Simulation summary

[r²SCAN+rVV10] pristine m-WO3(001) after substitution of S for 5.5 O/nm², reaction O(surface) + 1/2 S2(g) → S(surface) + 1/2 O2(g), surface unit cell of 1.08 nm² (remark: not checked against measurements): mean energy of reaction for building up this coverage from zero = 1.95 eV
[RPBE//r²SCAN+rVV10] Ru(10-10) slab, initially bare, with S surface coverage of 1.1 atoms per square nanometre, reaction 1/2 S2(g) → S(surface), surface unit cell of 0.92 nm² (remark: r2SCAN+rVV10 missed its lab check; r2SCAN+rVV10's magnetism here may be an artefact): mean energy of reaction for building up this coverage from zero = -3.02 eV
[rev-vdW-DF2//r²SCAN+rVV10] Au(100) slab, initially bare, with S surface coverage of 0.7 atoms per square nanometre, reaction 1/2 S2(g) → S(surface), surface unit cell of 1.34 nm² (remark: r2SCAN+rVV10 missed its lab check): mean energy of reaction for building up this coverage from zero = -1.31 eV
[rev-vdW-DF2//r²SCAN+rVV10] I/Ge(100), coverage 6.3 I nm⁻², adsorbed on the clean p(2×2) buckled-dimer reconstruction, reaction I(g) → I(surface), surface unit cell of 1.28 nm² (remark: r2SCAN+rVV10 missed its lab check on metals): mean energy of reaction for building up this coverage from zero = -2.48 eV
[RPBE//r²SCAN+rVV10] initially bare NbN(100), after replacing 1.3 N per nm² by O, reaction N(surface) + 1/2 O2(g) → O(surface) + 1/2 N2(g), 0.78 nm² cell (remark: not checked against measurements; a rebuilt layer, which a real surface needn't reach): mean energy of reaction for building up this coverage from zero = -2.12 eV
[rev-vdW-DF2//r²SCAN+rVV10] reconstructed, initially clean β-Ga2O3(010) surface with 20.4 adsorbed H atoms per nm², reaction 1/2 H2(g) → H(surface), surface unit cell of 1.37 nm² (remark: not checked against measurements; a rebuilt layer, which a real surface needn't reach): mean ΔE_rxn from 14.6 nm⁻² up to this coverage = 0.18 eV
[RPBE//r²SCAN+rVV10] TiN(100) + 11.2 S/nm² (adsorbed on the bare surface), reaction 1/2 S2(g) → S(surface), surface unit cell of 0.71 nm² (remark: not checked against measurements; a rebuilt layer, which a real surface needn't reach): mean energy of reaction for building up this coverage from zero = -0.67 eV, mean ΔE_rxn from 8.4 nm⁻² up to this coverage = -0.23 eV
[RPBE//r²SCAN+rVV10] initially bare α-Al2O3(1-102) slab carrying 8.2 adsorbed HBr per nm², reaction HBr(g) → HBr(surface, split or whole), surface unit cell of 1.22 nm² (remark: not checked against measurements; a rebuilt layer, which a real surface needn't reach): mean energy of reaction for building up this coverage from zero = -0.85 eV, mean ΔE_rxn from 6.6 nm⁻² up to this coverage = -0.29 eV
[(RPA+rSE)@PBEsol//r²SCAN+rVV10] H-terminated 4H-SiC(0001) (one H per top Si) with 9.2 H per nm² replaced by Br, reaction H(surface) + HBr(g) → Br(surface) + H2(g), surface unit cell of 0.98 nm² (remark: r2SCAN+rVV10 missed its lab check on metals; a rebuilt layer, which a real surface needn't reach; on the hexagonally stacked one of this polytype's two terraces): mean energy of reaction for building up this coverage from zero = -0.44 eV
[HSE06//r²SCAN+rVV10] rearranged form of α-cristobalite SiO2(101) with NH2, after replacing 3.7 NH2 per nm² by F, reaction NH2(surface) + HF(g) → F(surface) + NH3(g), 1.63 nm² cell (remark: not checked against measurements; the surface is metastable, as it has a lower form): mean energy of reaction for building up this coverage from zero = -0.84 eV, mean ΔE_rxn from 2.5 nm⁻² up to this coverage = -0.80 eV
[rev-vdW-DF2//r²SCAN+rVV10] InP(110) + 0.7 O/nm² (adsorbed on the bare surface), reaction 1/2 O2(g) → O(surface), surface unit cell of 1.47 nm² (remark: r2SCAN+rVV10 missed its lab check on metals; this coverage is unstable against its neighbours, or a lower structure was missed): mean energy of reaction for building up this coverage from zero = -1.79 eV
[r²SCAN+rVV10] initially bare W(100), after adsorbing 30.0 F per nm², reaction 1/2 F2(g) → F(surface), 0.80 nm² cell (remark: this method missed its lab check; a rebuilt layer, which a real surface needn't reach; r2SCAN+rVV10's magnetism here may be an artefact): mean energy of reaction for building up this coverage from zero = -3.83 eV, mean ΔE_rxn from 20.0 nm⁻² up to this coverage = -3.30 eV
[rev-vdW-DF2//r²SCAN+rVV10] diamond(100)-(2×1), with one H on each dimer atom, after replacing 15.8 H per nm² by F, reaction H(surface) + HF(g) → F(surface) + H2(g), 1.01 nm² cell (remark: r2SCAN+rVV10 missed its lab check on metals): mean energy of reaction for building up this coverage from zero = 1.01 eV, mean ΔE_rxn from 11.9 nm⁻² up to this coverage = 1.37 eV
[rev-vdW-DF2//r²SCAN+rVV10] Nb(110) slab, initially bare, with I surface coverage of 4.3 atoms per square nanometre, reaction HI(g) → I(surface) + 1/2 H2(g), surface unit cell of 0.92 nm² (remark: r2SCAN+rVV10 missed its lab check): mean energy of reaction for building up this coverage from zero = -2.86 eV
[rev-vdW-DF2//r²SCAN+rVV10] initially bare tetragonal SrTiO3(001), SrO-ended, after replacing 7.4 O per nm² by 2 Cl each, reaction O(surface) + 2 HCl(g) → 2 Cl(surface) + H2O(g), 1.21 nm² cell (remark: not checked against measurements; a rebuilt layer, which a real surface needn't reach): mean energy of reaction for building up this coverage from zero = -1.91 eV, mean ΔE_rxn from 5.0 nm⁻² up to this coverage = -1.08 eV
[RPBE//r²SCAN+rVV10] Si0.5Ge0.5(100) with the buckled-dimer p(2×2) reconstruction, originally bare, with an adsorbed O density of 13.1 atoms nm⁻², reaction 1/2 O2(g) → O(surface), surface unit cell of 1.23 nm² (remark: r2SCAN+rVV10 missed its lab check on metals; a rebuilt layer, which a real surface needn't reach; one random arrangement of the alloy): mean energy of reaction for building up this coverage from zero = -3.57 eV, mean ΔE_rxn from 9.8 nm⁻² up to this coverage = -3.62 eV
[rev-vdW-DF2//r²SCAN+rVV10] initially bare GaAs(110), after adsorbing 11.8 F per nm², reaction F(g) → F(surface), 1.35 nm² cell (remark: r2SCAN+rVV10 missed its lab check on metals; a rebuilt layer, which a real surface needn't reach): mean energy of reaction for building up this coverage from zero = -4.47 eV
[RPBE//r²SCAN+rVV10] cubic TaN(100) from a bare start, with 2.6 N per nm² substituted, each by 3 F, reaction N(surface) + 3 HF(g) → 3 F(surface) + NH3(g), surface unit cell of 0.77 nm² (remark: not checked against measurements; r2SCAN+rVV10's magnetism here may be an artefact; the starting surface has a lower form): mean ΔE_rxn from 1.3 nm⁻² up to this coverage = -3.73 eV
[r²SCAN+rVV10] hydroxylated MgO(111), with 13.1 bridging OH per nm², after replacing 9.8 OH per nm² by Cl, reaction OH(surface) + HCl(g) → Cl(surface) + H2O(g), 0.92 nm² cell (remark: not checked against measurements; a rebuilt layer, which a real surface needn't reach): mean energy of reaction for building up this coverage from zero = 0.34 eV, mean ΔE_rxn from 6.6 nm⁻² up to this coverage = 0.67 eV
[RPBE//r²SCAN+rVV10] S/NiSi(010) (coverage 14.2 atoms nm⁻², clean starting surface, Pnma cell with b shortest), reaction 1/2 S2(g) → S(surface), surface unit cell of 1.13 nm² (remark: not checked against measurements; a rebuilt layer, which a real surface needn't reach; the starting surface has a lower form): mean energy of reaction for building up this coverage from zero = -1.43 eV, mean ΔE_rxn from 10.6 nm⁻² up to this coverage = -1.39 eV
[HSE06//r²SCAN+rVV10] fluorinated anatase TiO2(101), with 5.2 terminal F and 5.2 bridging F per nm², after adsorbing 5.2 HF per nm², reaction HF(g) → HF(surface, split or whole), surface unit cell of 1.16 nm² (remark: not checked against measurements; a rebuilt layer, which a real surface needn't reach): mean energy of reaction for building up this coverage from zero = -0.65 eV, mean ΔE_rxn from 3.4 nm⁻² up to this coverage = -0.69 eV
[r²SCAN+rVV10] Rh(100) slab, initially bare, with F surface coverage of 7.0 atoms per square nanometre, reaction 1/2 F2(g) → F(surface), surface unit cell of 1.15 nm² (remark: this method missed its lab check; its electronic state is in doubt): mean energy of reaction for building up this coverage from zero = -3.11 eV, mean ΔE_rxn from 3.5 nm⁻² up to this coverage = -3.07 eV
[r²SCAN+rVV10] GaN(10-10), with one OH on each top Ga and one H on each top N, after replacing 4.1 OH per nm² by Cl, reaction OH(surface) + 1/2 Cl2(g) → Cl(surface) + 1/2 O2(g) + 1/2 H2(g), 0.99 nm² cell (remark: not checked against measurements): mean energy of reaction for building up this coverage from zero = 1.03 eV
[rev-vdW-DF2//r²SCAN+rVV10] HCl/Cu2O(111) (4.8 molecules nm⁻² adsorbed on the clean surface), reaction HCl(g) → HCl(surface, split or whole), surface unit cell of 1.24 nm² (remark: not checked against measurements; a rebuilt layer, which a real surface needn't reach): mean energy of reaction for building up this coverage from zero = -1.64 eV, mean ΔE_rxn from 2.4 nm⁻² up to this coverage = -1.44 eV
[HSE06//r²SCAN+rVV10] initially clean β-Si3N4(10-10) surface after adsorption of 1.5 HBr molecules per nm², reaction HBr(g) → HBr(surface, split or whole), surface unit cell of 1.32 nm² (remark: not checked against measurements; a rebuilt layer, which a real surface needn't reach): mean energy of reaction for building up this coverage from zero = -4.16 eV, mean ΔE_rxn from 0.8 nm⁻² up to this coverage = -4.28 eV
[rev-vdW-DF2//r²SCAN+rVV10] pristine rutile GeO2(110) after substitution of 2 Cl for each of 0.9 O/nm², reaction O(surface) + 2 HCl(g) → 2 Cl(surface) + H2O(g), surface unit cell of 1.07 nm² (remark: not checked against measurements; sensitive to the slab's thickness): mean energy of reaction for building up this coverage from zero = -1.08 eV
[r²SCAN+rVV10] Pd(111) slab, initially bare, with F surface coverage of 22.9 atoms per square nanometre, reaction 1/2 F2(g) → F(surface), surface unit cell of 0.79 nm² (remark: this method missed its lab check; a rebuilt layer, which a real surface needn't reach; r2SCAN+rVV10's magnetism here may be an artefact): mean energy of reaction for building up this coverage from zero = -2.15 eV, mean ΔE_rxn from 15.3 nm⁻² up to this coverage = -1.98 eV
[rev-vdW-DF2//r²SCAN+rVV10] initially bare Si(111), with adatoms and rest atoms (2×2), after adsorbing 3.9 Br per nm², reaction HBr(g) → Br(surface) + 1/2 H2(g), 1.53 nm² cell (remark: r2SCAN+rVV10 missed its lab check on metals): mean energy of reaction for building up this coverage from zero = -1.77 eV
[rev-vdW-DF2//r²SCAN+rVV10] ZrN(100) + 7.2 Cl/nm² (adsorbed on the bare surface), reaction HCl(g) → Cl(surface) + 1/2 H2(g), surface unit cell of 0.84 nm² (remark: not checked against measurements): mean energy of reaction for building up this coverage from zero = -1.88 eV
[RPBE//r²SCAN+rVV10] Ta(110) slab, initially bare, with O surface coverage of 26.1 atoms per square nanometre, reaction H2O(g) → O(surface) + H2(g), surface unit cell of 0.92 nm² (remark: r2SCAN+rVV10 missed its lab check; a rebuilt layer, which a real surface needn't reach): mean energy of reaction for building up this coverage from zero = -1.54 eV
[rev-vdW-DF2//r²SCAN+rVV10] initially bare α-MoO3(010), after replacing 5.4 O per nm² by S, reaction O(surface) + 1/2 S2(g) → S(surface) + 1/2 O2(g), surface unit cell of 1.29 nm² (remark: not checked against measurements; the slab may be too thin): mean energy of reaction for building up this coverage from zero = 1.51 eV
[r²SCAN+rVV10] initially bare HfN(100), after adsorbing 9.8 F per nm², reaction HF(g) → F(surface) + 1/2 H2(g), 0.81 nm² cell (remark: not checked against measurements; a rebuilt layer, which a real surface needn't reach; r2SCAN+rVV10's magnetism here may be an artefact): mean energy of reaction for building up this coverage from zero = -2.47 eV